Computed values

We ran r2SCAN on La2AuSi (Pmmm) and found that its calculated density is 7.999 g/cm³, its mean nearest-neighbor separation is 3.215 Å, its length of lattice vector a is 3.548 Å, its lattice constant b is 3.920 Å, its c is 7.505 Å and its mean Au-site bond distance (CN = 14) is 3.487 Å. We ran r2SCAN on VWN (Imma) and found that its calculated density is 12.26 g/cm³, its mean nearest-neighbor separation is 2.049 Å, its length of lattice vector a is 4.111 Å, its lattice constant b is 4.188 Å, its c is 7.831 Å and its mean V-site bond distance (CN = 3) is 2.045 Å. We ran PBEsol on TaIr$_{5}$Al$_{4}$ (P4/mmm) and found that its calculated density is 15.06 g/cm³, its mean nearest-neighbor separation is 2.590 Å, its length of lattice vector a is 2.931 Å, its c is 16.05 Å and its mean Ta-site bond distance (CN = 12) is 2.848 Å. When In$_{2}$GaAlP$_{4}$ (Cm) is calculated with HSE06, the calculated density is 4.079 g/cm³, the mean nearest-neighbor separation is 2.413 Å, the length of lattice vector a is 13.30 Å, the lattice constant b is 4.012 Å, the c is 6.972 Å and the β (conventional cell) is 99.87 deg. We ran r2SCAN on VCrNi$_{8}$ (P4/m) and found that its calculated density is 8.941 g/cm³, its mean nearest-neighbor separation is 2.451 Å, its length of lattice vector a is 5.554 Å, its c is 3.446 Å, its mean interatomic distance between vanadium and its 12 nearest neighbouring atoms is 2.476 Å and its mean interatomic distance between chromium and its 12 nearest neighbouring atoms is 2.456 Å. We ran r2SCAN on CoNi7 (Cmmm) and found that its calculated density is 9.199 g/cm³, its mean nearest-neighbor separation is 2.455 Å, its length of lattice vector a is 4.934 Å, its lattice constant b is 13.94 Å, its c is 4.933 Å and its mean Ni-site bond distance (CN = 12) is 2.465 Å. When CsSrP (R$\bar{3}$m) is calculated with r2SCAN, the calculated density is 3.440 g/cm³, the mean nearest-neighbor separation is 3.197 Å, the length of lattice vector a is 5.758 Å, the c is 25.38 Å and the mean Cs-site bond distance (CN = 6) is 3.492 Å. We ran r2SCAN on SrLu2O4 (Fd-3m) and found that its calculated density is 7.512 g/cm³, its mean nearest-neighbor separation is 2.263 Å, its length of lattice vector a is 9.608 Å and its mean Sr-site bond distance (CN = 4) is 2.375 Å. When CuGaCl4 (I-4) is calculated with HSE06, the calculated density is 2.686 g/cm³, the mean nearest-neighbor separation is 2.221 Å and the mean Cu-site bond distance (CN = 4) is 2.356 Å. When MgY$_{3}$C (Pm$\bar{3}$m) is calculated with r2SCAN, the calculated density is 4.042 g/cm³, the mean nearest-neighbor separation is 2.703 Å, the length of lattice vector a is 4.993 Å and the mean C-site bond distance (CN = 6) is 2.497 Å. We ran r2SCAN on Al$_{6}$AsN$_{5}$ (P31m) and found that its calculated density is 3.573 g/cm³, its mean nearest-neighbor separation is 1.936 Å, its length of lattice vector a is 5.634 Å, its c is 5.188 Å, its mean interatomic distance between nitrogen and its 4 nearest neighbouring atoms is 1.921 Å and its mean interatomic distance between arsenic and its 4 nearest neighbouring atoms is 2.360 Å. When MgCdPt2In2 (P-4m2) is calculated with r2SCAN, the calculated density is 9.780 g/cm³, the mean nearest-neighbor separation is 2.746 Å, the mean interatomic distance between magnesium and its 4 nearest neighbouring atoms is 2.731 Å and the mean interatomic distance between cadmium and its 4 nearest neighbouring atoms is 2.775 Å. We ran r2SCAN on Mg$_{2}$Sc$_{6}$N (Fm$\bar{3}$m) and found that its calculated density is 2.895 g/cm³, its mean nearest-neighbor separation is 2.439 Å, its length of lattice vector a is 9.136 Å and its mean N-site bond distance (CN = 6) is 2.213 Å. When La$_{2}$CuOsSi$_{6}$ (Amm2) is calculated with r2SCAN, the calculated density is 6.452 g/cm³, the mean nearest-neighbor separation is 2.538 Å, the length of lattice vector a is 6.070 Å, the lattice constant b is 6.092 Å, the c is 9.746 Å and the mean interatomic distance between copper and its 5 nearest neighbouring atoms is 2.424 Å. When Ta$_{3}$Ge$_{5}$As (C2) is calculated with PBEsol, the calculated density is 11.39 g/cm³, the mean nearest-neighbor separation is 2.633 Å, the length of lattice vector a is 4.956 Å, the lattice constant b is 8.594 Å, the c is 6.715 Å and the β (conventional cell) is 90.55 deg. When Gd3CuAg2O6 (C2/m) is calculated with PBEsol, the calculated density is 7.120 g/cm³, the mean nearest-neighbor separation is 2.030 Å, the length of lattice vector a is 6.199 Å, the lattice constant b is 10.71 Å, the c is 6.294 Å and the β (conventional cell) is 109.0 deg. We ran PBEsol on A15 V$_{3}$Ge (uniaxial [001] strain of -0.5%) and found that its calculated density is 7.192 g/cm³, its mean nearest-neighbor separation is 2.408 Å, its shortest V–neighbor distance in the first coordination shell is 2.332 Å, its first-shell V bond distance (max.) is 2.890 Å and its average transverse strain is 0.228 %. When LaBiTiAlO$_{6}$ (R3) is calculated with r2SCAN, the calculated density is 7.355 g/cm³, the mean nearest-neighbor separation is 2.024 Å, the length of lattice vector a is 5.571 Å, the c is 13.07 Å and the mean Ti-site bond distance (CN = 6) is 2.039 Å. We ran r2SCAN on AuPAs (P3m1) and found that its calculated density is 9.370 g/cm³, its mean nearest-neighbor separation is 2.557 Å, its length of lattice vector a is 3.598 Å, its c is 4.787 Å and its mean P-site bond distance (CN = 6) is 2.569 Å. We ran r2SCAN on Mg$_{2}$La$_{2}$Ag$_{2}$Si$_{3}$Ge (C2) and found that its calculated density is 5.614 g/cm³, its mean nearest-neighbor separation is 2.670 Å, its length of lattice vector a is 6.108 Å, its lattice constant b is 11.09 Å, its c is 6.106 Å and its β (conventional cell) is 90.30 deg. We ran r2SCAN on Ta$_{3}$MoAl$_{2}$C$_{2}$ (P3m1) and found that its calculated density is 10.61 g/cm³, its mean nearest-neighbor separation is 2.317 Å, its length of lattice vector a is 3.068 Å, its c is 13.75 Å and its mean Ta-site bond distance (CN = 3) is 2.173 Å. When YZrAg$_{2}$ (Amm2) is calculated with r2SCAN, the calculated density is 7.403 g/cm³, the mean nearest-neighbor separation is 2.936 Å, the length of lattice vector a is 4.644 Å, the lattice constant b is 3.434 Å, the c is 11.13 Å and the mean Ag-site bond distance (CN = 9) is 2.994 Å. We ran PBEsol on Zn$_{9}$AlGa$_{2}$ (P$\bar{1}$) and found that its calculated density is 6.991 g/cm³, its mean nearest-neighbor separation is 2.621 Å, its length of lattice vector a is 5.443 Å, its lattice constant b is 6.194 Å, its c is 6.212 Å and its mean interatomic distance between aluminum and its 12 nearest neighbouring atoms is 2.759 Å. When Ag$_{2}$RhO$_{2}$F (P$\bar{3}$m1) is calculated with r2SCAN, the calculated density is 8.145 g/cm³, the mean nearest-neighbor separation is 2.254 Å, the length of lattice vector a is 3.065 Å, the c is 9.262 Å and the mean Ag-site bond distance (CN = 6) is 2.520 Å.